Calculated properties

Task: estimate the r2SCAN meta-GGA result for LiNb3O8 in Cm.
Answer: n(Nb 4d) per atom summed over filled states 2.5, occupied Nb 4d band center relative to the valence band maximum -3.86 eV, n(O 2p) per atom summed over filled states 4.8 and occupied O 2p band center relative to the valence band maximum -2.55 eV

Task: estimate the r2SCAN+rVV10 result for rhombohedral TiS2 in R-3m, No. 166.
Answer: n(Ti 3d) per atom summed over filled states 2.6, n(S 3p) per atom summed over filled states 4.5 and occupied S 3p band center relative to the valence band maximum -3.00 eV

Task: estimate the r2SCAN+U shifted to the HSE06 gap result for triclinic Na3Ni5O10 in P-1, No. 2.
Answer: refractive index at 589 nm in a direction 28° from the b axis 2.24, refractive index n for 589 nm light polarised at 47° to the c axis 2.89 and RI at 589 nm (vibration direction 5° from a) 3.06

Q: What does r2SCAN meta-GGA give for orthorhombic Ti5MoMn6 in Immm, No. 71?
A: The nearest-neighbour Mo–Mn distance is 2.55 Å and the nearest-neighbour Ti–Mn distance is 2.57 Å.

Q: What does r2SCAN meta-GGA give for orthorhombic Y2AuSn in Amm2, No. 38?
A: The second-order elastic constant C44 is 33.4 GPa, the second-order elastic constant C55 is 51.2 GPa and the second-order elastic constant C66 is 65.2 GPa.

Task: estimate the r2SCAN meta-GGA result for orthorhombic MnPd2 in Pnma, No. 62.
Answer: second-order elastic constant C44 83.3 GPa, second-order elastic constant C55 34.0 GPa and second-order elastic constant C66 83.7 GPa

Task: estimate the r2SCAN meta-GGA result for cubic TmAg2In in Fm-3m, No. 225.
Answer: B0 90 GPa

Task: estimate the r2SCAN shifted to the HSE06 gap result for cubic RhPTe in P213, No. 198.
Answer: static refractive index n(0) 4.26, high-frequency relative permittivity 18.1, n at 589 nm 6.10, energy at which direct absorption first reaches 1 per micrometre 1.69 eV, theoretical energy difference ΔE (absorption onset minus band gap) 0.43 eV and energy at which direct absorption first reaches 10 per micrometre 2.03 eV

Q: What does r2SCAN meta-GGA give for orthorhombic Y6Ir2In in Immm, No. 71?
A: The first-neighbor distance r(Ir–Ir) is 2.64 Å, the nearest-neighbour Y–Ir distance is 2.76 Å and the nearest-neighbour Y–In distance is 3.16 Å.

Task: estimate the r2SCAN+U result for rhombohedral RbTl2PuI6 in R3, No. 146.
Answer: theoretical bandgap 1.59 eV

Task: estimate the r2SCAN meta-GGA result for tetragonal LaY2Sc2 in P4/mbm, No. 127.
Answer: Drude plasma frequency 1.95 eV, rms band velocity at the Fermi level 2.14 ×10⁵ m/s, product of electrical resistivity ρ and carrier mean free path λ 29.7 ×10⁻¹⁶ Ω m², minimum plasma frequency 1.77 eV, Drude plasma energy (maximum over directions) 2.26 eV and figure of merit ρλ along the optimal transport axis 22.5 ×10⁻¹⁶ Ω m²

Task: estimate the r2SCAN meta-GGA result for monoclinic Pd8InAl2 in C2/m, No. 12.
Answer: ε″ (interband, 0.5 eV) 61, ε″ (interband, 0.75 eV) 37, ε″ (interband, 1 eV) 26, ε″ (interband, 1.25 eV) 25, ε″ (interband, 1.5 eV) 20 and ε″ (interband, 2 eV) 15

Task: estimate the r2SCAN+rVV10 result for triclinic KCu2RuBr8 in P-1, No. 2.
Answer: conduction-band density-of-states effective mass 4.8 m_0, NC (300 K) 2.7e+20 per cm³, splitting between the lowest CB and the next like-spin CB 0.05 eV, effective hole mass 2.6 m_0, hole DOS effective mass 3.2 m_0 and VB effective density of states at 300 K 1.5e+20 per cm³

Q: What does r2SCAN meta-GGA give for triclinic AgPtF6 in P-1, No. 2?
A: The average Bader volume of Ag is 15.6 Å3, the average Bader volume of Pt is 12.0 Å3 and the average Bader volume of F is 13.6 Å3.

Q: What does r2SCAN meta-GGA give for monoclinic LaMg3Ru in P21/m, No. 11?
A: The ε″ (interband, 0.5 eV) is 80, the ε″ (interband, 0.75 eV) is 60, the ε″ (interband, 1 eV) is 43, the ε″ (interband, 1.25 eV) is 33, the ε″ (interband, 1.5 eV) is 25 and the ε″ (interband, 2 eV) is 18.

Task: estimate the r2SCAN meta-GGA result for monoclinic ZrSnBr6 in C2/m, No. 12.
Answer: band gap Eg neglecting spin-orbit coupling (r2SCAN) 2.00 eV